{"compound": "hexagonal YSH", "space_group": "P63/mmc, hexagonal", "system": "(11-20) plane strained biaxially by +2%", "method": "SCAN0", "volume [Å³/atom]": 15.5}
{"compound": "monoclinic Pb2CdS2Se", "space_group": "Cm, monoclinic", "method": "mBEEF", "calculated smallest direct gap [eV]": 1.694}
{"compound": "K2NiF4-type Rb2ZnF4", "space_group": "I4/mmm", "method": "LDA", "formation energy [eV/atom]": -2.81}
{"compound": "orthorhombic SrO2", "space_group": "Pna21, orthorhombic", "method": "HSE06+BSE", "binding energy of the lowest direct exciton [eV]": 2.518, "energy of the lowest bright exciton [eV]": 5.005, "refractive index at 589 nm with excitons": 1.824}
{"compound": "YAgSn2S4", "space_group": "P2/m", "system": "-1% uniaxial strain along [001]", "method": "TASK", "calculated band gap [eV]": 1.27}
{"compound": "tetragonal Mg4CuTl", "space_group": "I422, tetragonal", "method": "r²SCAN+rVV10", "volume [Å³/atom]": 20.7}
{"compound": "tetragonal Ba2SrZn", "space_group": "P4/mmm, tetragonal", "method": "HSE12s", "density of states within about 0.2 eV of the Fermi level [states/eV per atom]": 1.266, "mean Fermi velocity [10⁵ m/s]": 2.052}
{"compound": "beta-Co2As2O7", "system": "pressure: 5 GPa", "method": "PBEsol+U+SOC", "largest spin moment on one atom [μB]": 2.743, "largest orbital moment on one atom, in size [μB]": 0.168}